First-principles data

Ni(PF$_{3}$)$_{4}$ adsorbed on the CH$_{3}$-precovered (3.9 nm⁻²), Ni/Si-terminated NiSi(111) surface, supercell area of 1.54 nm²; rev-vdW-DF2; Ni-P bond length within the adsorbate 2.10 Å; F-P bond length within the adsorbate 1.58 Å